DFT results

Crystal; Symmetry; Case; Theory; Result
FeCo₅Cd₂; I4/mmm, No. 139; -; LDA; formation energy per atom 0.18 eV per atom
Nb₃VAu₂; P1̄, No. 2; -; PBEsol; "average DOS within approximately ±0.4 eV of the Fermi level 0.710 states/eV per atom; ω_max(Γ) of the simulation cell 261.1 1/cm; total-energy difference E − E(ordered Amm2) 1.538 meV atom⁻¹"
InBiSe₂; R3m, No. 160; +0.5% uniaxial strain along [1-100]; rSCAN; calculated E_g 0.53 eV
Fe2Pt7; P-62m; -; PBEsol; "average DOS within approximately ±0.2 eV of the Fermi level 0.767 states/eV per atom; spin polarisation in the vicinity of the Fermi level -13.70 %; maximum spin magnetic moment on a single atom 3.107 μ_B"
D1a WNi₄; -; -3% biaxial strain in the (110) plane; OFR2; average DOS within approximately ±0.2 eV of the Fermi level 0.852 states/eV per atom
ReZrSe₄; Cmmm, No. 65; -; LDA; "average DOS within approximately ±0.2 eV of the Fermi level 0.859 states/eV per atom; spin polarisation in the vicinity of the Fermi level -19.16 %; maximum spin magnetic moment on a single atom 0.675 μ_B"
scheelite SrWO₄; -; -; DD-RSH-CAM; calculated E_g 7.78 eV
ordered Ta₀.₆Nb₀.₄C; Immm, No. 71; +2.25% biaxial strain in the (010) plane, other dimensions held; r²SCAN; "average DOS within approximately ±0.2 eV of the Fermi level 0.344 states/eV per atom; strain energy per atom 28.40 meV atom⁻¹; average in-plane stress (tensile positive) 16.94 GPa"